First-principles data

monoclinic In2AlCu3Se6 (C2, #5) by rVV10 => ρ_calc 5.431 g/cc, mean distance to the closest neighbouring atom 2.552 Å, a 12.53 Å, unit-cell parameter b 5.803 Å, unit cell dimension c 8.058 Å, β (conventional cell) 106.0 °
LiNbO3 (Pm), P substituting for O (2-fold site), 1 in 18 by r2SCAN => computed widest gap in the density of states around E_F 0.773 eV, computed E_gap (HOMO-LUMO) 0.773 eV; vs expt.: undoped LiNbO3 (trigonal, R3c): band gap = 4.2 eV (single crystal)
orthorhombic BiSbTe3 (Pmn21, #31), 2D form, 1 ML by HSE06+D3 => valence band maximum below the vacuum level 5.3 eV
monoclinic Mo2Ta2C3(010) surface (C2/m, #12), film 4.6 angstroms in thickness by r2SCAN => work function φ 4.1 eV
orthorhombic Cu3Sr2O5(100) surface (Cmmm, #65), film 5.8 angstroms in thickness by PBEsol => electronic DOS in a window of about ±0.2 eV centered on the Fermi energy 0.395 states/eV per atom
tetragonal InP(100) surface (P42/mnm, #136), film 14.3 angstroms in thickness by Vashishta (force field) => surface energy per unit area 0.3 J/m^2; vs expt.: InP (F-43m): surface energy = 0.86 J/m² (single crystal, (110) face, indentation bend fracture)
trigonal Al6PdLa2(10-10) surface (P-3m1, #164), film 21.0 angstroms in thickness by LDA => work function φ 3.3 eV
trigonal PdIrCs2O6 (P-3m1, #164), neutral cesium monovacancy, 30-atom supercell by PBEsol (remark: not the ground state) => computed E_gap (HOMO-LUMO) 0.000 eV
orthorhombic AlPd2La5 (Fmmm, #69), substitutional zinc on the aluminum site, sublattice concentration 1/4 by r2SCAN => a 11.61 Å, unit-cell parameter b 11.61 Å, unit cell dimension c 13.70 Å, mean dopant–neighbour distance over the 10 closest atoms 3.401 Å, relative change in volume per atom -0.515 %
trigonal VWS2Se2 (P3m1, #156), neutral selenium monovacancy (site 2 of 4), 36-atom supercell by HSE06+D3(BJ) => electronic DOS in a window of about ±0.4 eV centered on the Fermi energy 0.065 states/eV per atom, spin polarisation near the Fermi level 34.05 %, total spin magnetic moment of the cell 6.066 Bohr magnetons, largest local magnetic moment (spin contribution) 1.138 Bohr magnetons
hexagonal Cu2MgSr (P63/mmc, #194), neutral copper antisite on the magnesium site, 32-atom supercell by PBEsol => electronic DOS in a window of about ±0.4 eV centered on the Fermi energy 0.460 states/eV per atom
Hf2ZrIrAu2Al3 (Amm2), neutral Au vacancy, 36-atom cell, from the pure elements by vdW-DF-C09 (remark: doubtful: it includes the strain energy of another functional's geometry) => formation enthalpy 3.3 eV